Simulation summary

r2SCAN meta-GGA run on Ta4SnGeC2 (P-6m2) finished: ε_2 at 3 eV excluding the intraband (Drude) term = 13, ε_2 at 5 eV excluding the intraband (Drude) term = 12
r2SCAN meta-GGA run on La2Pt3Sn (P6_3/mmc) finished: ε_2 at 3 eV excluding the intraband (Drude) term = 16, ε_2 at 5 eV excluding the intraband (Drude) term = 9.3
r2SCAN meta-GGA run on TaMo6 (I4/mmm) finished: ε_2 at 0.5 eV excluding the intraband (Drude) term = 159, ε_2 at 0.75 eV excluding the intraband (Drude) term = 57, ε_2 at 1 eV excluding the intraband (Drude) term = 31, ε_2 at 1.25 eV excluding the intraband (Drude) term = 31, ε_2 at 1.5 eV excluding the intraband (Drude) term = 34, ε_2 at 2 eV excluding the intraband (Drude) term = 30
r2SCAN meta-GGA run on Li2PdH5 (Cmcm) finished: ε_2 at 0.5 eV excluding the intraband (Drude) term = 0.59, ε_2 at 0.75 eV excluding the intraband (Drude) term = 0.45, ε_2 at 1 eV excluding the intraband (Drude) term = 0.40, ε_2 at 1.25 eV excluding the intraband (Drude) term = 0.43, ε_2 at 1.5 eV excluding the intraband (Drude) term = 0.44, ε_2 at 2 eV excluding the intraband (Drude) term = 0.39
r2SCAN meta-GGA run on ZrRh5P (P4/mmm) finished: ε_2 at 3 eV excluding the intraband (Drude) term = 20, ε_2 at 5 eV excluding the intraband (Drude) term = 14
r2SCAN meta-GGA run on ScHf3Sn2C2 (P3m1) finished: ε_2 at 0.5 eV excluding the intraband (Drude) term = 39, ε_2 at 0.75 eV excluding the intraband (Drude) term = 32, ε_2 at 1 eV excluding the intraband (Drude) term = 26, ε_2 at 1.25 eV excluding the intraband (Drude) term = 21, ε_2 at 1.5 eV excluding the intraband (Drude) term = 17, ε_2 at 2 eV excluding the intraband (Drude) term = 16
r2SCAN meta-GGA run on Sc5RuIn2 (Pbam) finished: ε_2 at 0.5 eV excluding the intraband (Drude) term = 57, ε_2 at 0.75 eV excluding the intraband (Drude) term = 46, ε_2 at 1 eV excluding the intraband (Drude) term = 36, ε_2 at 1.25 eV excluding the intraband (Drude) term = 31, ε_2 at 1.5 eV excluding the intraband (Drude) term = 27, ε_2 at 2 eV excluding the intraband (Drude) term = 16
r2SCAN meta-GGA run on Ca5RhAg4 (P4/mmm) finished: ε_2 at 0.5 eV excluding the intraband (Drude) term = 39, ε_2 at 0.75 eV excluding the intraband (Drude) term = 25, ε_2 at 1 eV excluding the intraband (Drude) term = 19, ε_2 at 1.25 eV excluding the intraband (Drude) term = 17, ε_2 at 1.5 eV excluding the intraband (Drude) term = 11, ε_2 at 2 eV excluding the intraband (Drude) term = 7.8
r2SCAN meta-GGA run on Ca2Cu4GeP3 (P-4m2) finished: ε_2 at 0.5 eV excluding the intraband (Drude) term = 69, ε_2 at 0.75 eV excluding the intraband (Drude) term = 39, ε_2 at 1 eV excluding the intraband (Drude) term = 20, ε_2 at 1.25 eV excluding the intraband (Drude) term = 17, ε_2 at 1.5 eV excluding the intraband (Drude) term = 10, ε_2 at 2 eV excluding the intraband (Drude) term = 6.0
r2SCAN meta-GGA run on Ti3MnRu2 (P4/mmm) finished: ε_2 at 0.5 eV excluding the intraband (Drude) term = 63, ε_2 at 0.75 eV excluding the intraband (Drude) term = 42, ε_2 at 1 eV excluding the intraband (Drude) term = 38, ε_2 at 1.25 eV excluding the intraband (Drude) term = 31, ε_2 at 1.5 eV excluding the intraband (Drude) term = 32, ε_2 at 2 eV excluding the intraband (Drude) term = 30
r2SCAN meta-GGA run on Ba3Pd4In2 (C2/m) finished: ε_2 at 3 eV excluding the intraband (Drude) term = 10, ε_2 at 5 eV excluding the intraband (Drude) term = 3.5
r2SCAN meta-GGA run on Sc2Rh2Ga3 (C2/m) finished: ε_2 at 0.5 eV excluding the intraband (Drude) term = 63, ε_2 at 0.75 eV excluding the intraband (Drude) term = 43, ε_2 at 1 eV excluding the intraband (Drude) term = 35, ε_2 at 1.25 eV excluding the intraband (Drude) term = 27, ε_2 at 1.5 eV excluding the intraband (Drude) term = 20, ε_2 at 2 eV excluding the intraband (Drude) term = 14
r2SCAN+rVV10 run on La6AsP5 (C2/m) finished: ε_2 at 0.5 eV excluding the intraband (Drude) term = 11, ε_2 at 0.75 eV excluding the intraband (Drude) term = 10, ε_2 at 1 eV excluding the intraband (Drude) term = 9.2, ε_2 at 1.25 eV excluding the intraband (Drude) term = 8.4, ε_2 at 1.5 eV excluding the intraband (Drude) term = 8.0, ε_2 at 2 eV excluding the intraband (Drude) term = 8.2
r2SCAN meta-GGA run on Fr2KZnF6 (Fm-3m) finished: ε_2 at 3 eV excluding the intraband (Drude) term = 0.00, ε_2 at 5 eV excluding the intraband (Drude) term = 0.00
r2SCAN meta-GGA run on Mg8ZnGa2 (Immm) finished: ε_2 at 3 eV excluding the intraband (Drude) term = 9.1, ε_2 at 5 eV excluding the intraband (Drude) term = 1.3
r2SCAN meta-GGA run on Sc2Mg2Cu2AgZn (P-4m2) finished: ε_2 at 0.5 eV excluding the intraband (Drude) term = 87, ε_2 at 0.75 eV excluding the intraband (Drude) term = 45, ε_2 at 1 eV excluding the intraband (Drude) term = 28, ε_2 at 1.25 eV excluding the intraband (Drude) term = 19, ε_2 at 1.5 eV excluding the intraband (Drude) term = 11, ε_2 at 2 eV excluding the intraband (Drude) term = 7.4
r2SCAN meta-GGA run on TiW3 (P4/mmm) finished: ε_2 at 3 eV excluding the intraband (Drude) term = 18, ε_2 at 5 eV excluding the intraband (Drude) term = 18
r2SCAN meta-GGA run on FeNi3Zn2 (P4/mmm) finished: ε_2 at 0.5 eV excluding the intraband (Drude) term = 73, ε_2 at 0.75 eV excluding the intraband (Drude) term = 102, ε_2 at 1 eV excluding the intraband (Drude) term = 40, ε_2 at 1.25 eV excluding the intraband (Drude) term = 33, ε_2 at 1.5 eV excluding the intraband (Drude) term = 23, ε_2 at 2 eV excluding the intraband (Drude) term = 17
r2SCAN meta-GGA run on Mg4PtSn (C2/c) finished: ε_2 at 0.5 eV excluding the intraband (Drude) term = 76, ε_2 at 0.75 eV excluding the intraband (Drude) term = 52, ε_2 at 1 eV excluding the intraband (Drude) term = 38, ε_2 at 1.25 eV excluding the intraband (Drude) term = 32, ε_2 at 1.5 eV excluding the intraband (Drude) term = 32, ε_2 at 2 eV excluding the intraband (Drude) term = 23
r2SCAN+rVV10 run on Hg2InCl (Cmcm) finished: ε_2 at 3 eV excluding the intraband (Drude) term = 14, ε_2 at 5 eV excluding the intraband (Drude) term = 4.9
r2SCAN meta-GGA run on TiTa3 (P4/mmm) finished: ε_2 at 0.5 eV excluding the intraband (Drude) term = 130, ε_2 at 0.75 eV excluding the intraband (Drude) term = 58, ε_2 at 1 eV excluding the intraband (Drude) term = 30, ε_2 at 1.25 eV excluding the intraband (Drude) term = 17, ε_2 at 1.5 eV excluding the intraband (Drude) term = 12, ε_2 at 2 eV excluding the intraband (Drude) term = 6.8
r2SCAN meta-GGA run on Zr7Ir2Te2 (Imm2) finished: ε_2 at 3 eV excluding the intraband (Drude) term = 13, ε_2 at 5 eV excluding the intraband (Drude) term = 9.9
r2SCAN meta-GGA run on La2AgSi3 (Imm2) finished: ε_2 at 3 eV excluding the intraband (Drude) term = 12, ε_2 at 5 eV excluding the intraband (Drude) term = 8.4
r2SCAN meta-GGA run on Pd3Se (Cmcm) finished: ε_2 at 3 eV excluding the intraband (Drude) term = 12, ε_2 at 5 eV excluding the intraband (Drude) term = 6.0
r2SCAN meta-GGA run on IrZnGe (P4/nmm) finished: ε_2 at 0.5 eV excluding the intraband (Drude) term = 2.5, ε_2 at 0.75 eV excluding the intraband (Drude) term = 2.7, ε_2 at 1 eV excluding the intraband (Drude) term = 3.3, ε_2 at 1.25 eV excluding the intraband (Drude) term = 5.7, ε_2 at 1.5 eV excluding the intraband (Drude) term = 11, ε_2 at 2 eV excluding the intraband (Drude) term = 13
r2SCAN meta-GGA run on SrPdH3 (Pm-3m) finished: ε_2 at 3 eV excluding the intraband (Drude) term = 3.1, ε_2 at 5 eV excluding the intraband (Drude) term = 2.4
r2SCAN meta-GGA run on LaNiAl11 (C2/m) finished: ε_2 at 0.5 eV excluding the intraband (Drude) term = 168, ε_2 at 0.75 eV excluding the intraband (Drude) term = 110, ε_2 at 1 eV excluding the intraband (Drude) term = 82, ε_2 at 1.25 eV excluding the intraband (Drude) term = 60, ε_2 at 1.5 eV excluding the intraband (Drude) term = 43, ε_2 at 2 eV excluding the intraband (Drude) term = 27
r2SCAN meta-GGA run on TiVSnC (P-3m1) finished: ε_2 at 0.5 eV excluding the intraband (Drude) term = 57, ε_2 at 0.75 eV excluding the intraband (Drude) term = 47, ε_2 at 1 eV excluding the intraband (Drude) term = 26, ε_2 at 1.25 eV excluding the intraband (Drude) term = 27, ε_2 at 1.5 eV excluding the intraband (Drude) term = 24, ε_2 at 2 eV excluding the intraband (Drude) term = 15
r2SCAN meta-GGA run on Sr2Pd6SnB (R-3m) finished: ε_2 at 0.5 eV excluding the intraband (Drude) term = 64, ε_2 at 0.75 eV excluding the intraband (Drude) term = 50, ε_2 at 1 eV excluding the intraband (Drude) term = 29, ε_2 at 1.25 eV excluding the intraband (Drude) term = 15, ε_2 at 1.5 eV excluding the intraband (Drude) term = 13, ε_2 at 2 eV excluding the intraband (Drude) term = 17
r2SCAN meta-GGA run on PdAuZnGa (F-43m) finished: ε_2 at 0.5 eV excluding the intraband (Drude) term = 31, ε_2 at 0.75 eV excluding the intraband (Drude) term = 7.6, ε_2 at 1 eV excluding the intraband (Drude) term = 3.8, ε_2 at 1.25 eV excluding the intraband (Drude) term = 3.0, ε_2 at 1.5 eV excluding the intraband (Drude) term = 1.9, ε_2 at 2 eV excluding the intraband (Drude) term = 2.5
r2SCAN meta-GGA run on BaLaPd4Sn2 (P-6m2) finished: ε_2 at 3 eV excluding the intraband (Drude) term = 6.9, ε_2 at 5 eV excluding the intraband (Drude) term = 6.1
r2SCAN meta-GGA run on SrAuIn4 (Pmma) finished: ε_2 at 3 eV excluding the intraband (Drude) term = 9.8, ε_2 at 5 eV excluding the intraband (Drude) term = 2.8